DFT results

## Sc8CdAg3 (C2/m)
LDA results
remark: doubtful: it includes the strain energy of another functional's geometry
alloy formation enthalpy from the I4/mmm parent compounds Sc2Cd and Sc2Ag: 10.80 meV per atom